DFT results

Task: estimate the DFT (r2SCAN) result for Pt2Cu5Al [#55].
Answer: absorption cross section per unit volume of a small sphere in water from 400 to 700 nm 20 μm²/μm³ and absorption cross section per unit volume of a small sphere in water from 700 to 1350 nm 3.5 μm²/μm³

Task: estimate the DFT (r2SCAN) result for BaAl2Ge2 [#139].
Answer: absorption cross section per unit volume of a small sphere in water from 400 to 700 nm 14 μm²/μm³ and absorption cross section per unit volume of a small sphere in water from 700 to 1350 nm 4.6 μm²/μm³

Q: What does DFT (r2SCAN) give for Y6RhZn5 [#65]?
A: The absorption cross section per unit volume of a small sphere in water from 400 to 700 nm is 18 μm²/μm³ and the absorption cross section per unit volume of a small sphere in water from 700 to 1350 nm is 7.6 μm²/μm³.

Task: estimate the DFT (r2SCAN) result for Y2Cu2Ga3 [Cmcm].
Answer: absorption cross section per unit volume of a small sphere in water from 400 to 700 nm 18 μm²/μm³ and absorption cross section per unit volume of a small sphere in water from 700 to 1350 nm 7.6 μm²/μm³

Task: estimate the DFT (r2SCAN) result for Zr2NbGa [P4/mmm].
Answer: absorption cross section per unit volume of a small sphere in water from 400 to 700 nm 12 μm²/μm³ and absorption cross section per unit volume of a small sphere in water from 700 to 1350 nm 4.2 μm²/μm³

Q: What does DFT (r2SCAN) give for Mg4CuZn2 [R-3m]?
A: The absorption cross section per unit volume of a small sphere in water from 400 to 700 nm is 11 μm²/μm³ and the absorption cross section per unit volume of a small sphere in water from 700 to 1350 nm is 4.0 μm²/μm³.

Task: estimate the DFT (r2SCAN) result for ScNi5Zn7 [#44].
Answer: absorption cross section per unit volume of a small sphere in water from 400 to 700 nm 17 μm²/μm³ and absorption cross section per unit volume of a small sphere in water from 700 to 1350 nm 4.5 μm²/μm³

Task: estimate the DFT (r2SCAN) result for Hf3Ir2In3 [#189].
Answer: absorption cross section per unit volume of a small sphere in water from 400 to 700 nm 13 μm²/μm³ and absorption cross section per unit volume of a small sphere in water from 700 to 1350 nm 4.0 μm²/μm³